low-density amorphous InGaZnO4 (4.75 g/cm³), O atom (bonded to 2 In and 1 Zn; 3.37 Å from the defect) at interstitial H (charge -1; as H on metal; nearest metals Zn at 1.7 Å, In at 1.9 Å, In at 3.4 Å, Zn at 3.5 Å and Ga at 3.5 Å) / r2SCAN (remark: such values missed their lab check; a learned potential made the glass; usually not the lowest form at this charge; includes a lasting rearrangement of the glass) / ¹⁷O quadrupolar coupling constant C_Q: 3.15 MHz / electric-field-gradient (EFG) asymmetry η: 0.57
substitutional Zn at the Ni site 4.2 Å below the Al/Ni-terminated NiAl(110) surface / rev-vdW-DF2 (remark: this method missed its lab check on pure metals) / incorporation energy of Zn in place of Ni with respect to crystalline Zn and ferromagnetic crystalline Ni: 1.53 eV
zincite (zinc oxide), Pd incorporated on the Zn sublattice (PdZn), net spin 2 μB at charge +2 and 3 μB at charge +1 / r2SCAN + one-dimensional multiphonon theory with HSE06 coupling (remark: a lower electronic state was found; one vibration describes it poorly; one charge would lose its carrier to a band; other routes probably dominate; such values missed their lab check badly, and real capture can be far faster) / direct MPE electron capture cross section at 300 K (initial charge +2): 7.9e-16 cm²
Ta(NH2)F3(ads) → Ta(NH)F3(ads) + H(ads) on ε-TaN(10-11) (N termination) / RPBE//rev-vdW-DF2 (remark: this method puts whole depositions too far uphill) / ΔE of reaction with adsorbates at infinite separation: -1.14 eV